DFT results

K2InBr5 (C2)
functional: AM05
heat of formation: -1.35 eV per atom

BSiAsN4 (R3)
functional: HSE06
calculated smallest direct gap: 5.746 eV

TiSi3C4 (#156)
functional: TM
heat of formation: -0.21 eV per atom

Pb7Se5Te2 (#166)
functional: HSE06
calculated smallest direct gap: 0.796 eV

Sr2Ca4TeSe5 (#5), +2.25% [100]/[010] shear strain
functional: LDA
calculated band gap E_g: 1.76 eV

CsRbSe (#129)
functional: PET-OMAD-S (machine-learned potential)
heat of formation: -1.05 eV per atom

InBPAs (P3m1)
functional: HSE06
calculated smallest direct gap: 0.674 eV

CaHfPt2Al (I-4m2)
functional: mBEEF
average volume per atom: 20.3 Å³/atom